Computed values

HSEsol predicts that Ag2 P1 Rb1 S4 (I-42m) has a volume of 23 Å³ per atom.
r2SCAN gives NiZr4S8 (P3m1) a volume of 21 Å³ per atom.
r2SCAN gives Ca2 Cr2 O5 (Ima2) a volume of 12 Å³ per atom.
PBE predicts that Ce1 Co1 Ga1 (P-62m) has a volume of 18 Å³ per atom.